Simulation summary

We ran r²SCAN+rVV10 on the reaction Ge-Se + HF → Ge-F + H-Se of one molecule with one Ge-Se bond in a-GeSe (product of attack on a representative 2.4 Å Ge–Se bond, attacked Ge initially coordinated by 4 Se, leaving Se by 2 Ge at 98° to that bond) (remark: a learned potential made the glass) and found that its distance between the attacked Ge and the leaving Se is 3.31 Å, its r(Ge_attacked–F_molecule) is 1.79 Å, its internuclear distance r from the transferred H to the F of the attacking molecule is 2.51 Å and its distance between the leaving Se and the transferred H is 1.48 Å.